First-principles data

We ran DFT-PBEsol on Ca₃Sc₂O₆ (I4/mmm, tetragonal) (remark: without LO-TO splitting) and found that its maximum zone-center phonon frequency (no LO-TO splitting) is 711 cm⁻¹.

When SrMgSb (I4/mmm, tetragonal) is calculated with PBEsol+D3 (remark: without LO-TO splitting), the maximum zone-center phonon frequency (no LO-TO splitting) is 229 cm⁻¹.